Calculated properties

AsSeBr in P3m1 was studied in LDA, where its calculated band gap equals 0.98 eV.

Within EAM (force field), Co4Pd5Ni in P2/m is found to have a volume of 13.2 Å³/atom.

Al3B4N6As in R3m (-0.8% biaxial strain in the (0001) plane) was studied in r2SCAN (remark: doubtful: a label or description may not fit the structure that was computed), where its longest distance from As to its first shell of neighbours equals 1.936 Å.

CdGeBi2 in I-42d was studied in r2SCAN, where its density of states within about 0.2 eV of the Fermi level equals 0.072 states/eV per atom.